[r2SCAN+D3(BJ)] trigonal HfZrTaSe6 (hafnium zirconium tantalum selenide) (P3m1): lattice parameter along the a axis = 3.675 Å, unit-cell parameter c = 18.60 Å